Computed values

| Formula | Symmetry | System | Method | Result |
|---|---|---|---|---|
| IGZO | #63 | - | r2SCAN meta-GGA | vib. free energy (50 K) 64 meV/atom; vib. free energy (100 K) 62 meV/atom; vib. free energy (200 K) 53 meV/atom; vib. free energy (298 K) 35 meV/atom; vib. free energy (600 K) -55 meV/atom; vib. free energy (1000 K) -229 meV/atom |
| Li2MgGeO4 | Pmn21 | at 600 K | r2SCAN meta-GGA | κ-weighted median phonon group velocity for transport along the most conductive direction 2.9 km s⁻¹; median lifetime of phonons carrying heat along the best-conducting direction 5.4 ps |